Calculated properties

cassiterite (SnO2), substitutional indium on the tin site (In_{Sn}), charge +1, spin 1, about C2v symmetry, nucleus: Sn with 6 O at 2.06 to 2.07 Å, 3.73 Å from the atom with the most spin, mean of 2 alike
functional: HSE06 hybrid DFT
remark: the isotropic part lacks core polarization
isotropic ¹¹⁹Sn hyperfine coupling constant A_iso: 5.62 MHz
¹¹⁹Sn dipolar hyperfine coupling T (A∥ = a_iso + 2T): -0.24 MHz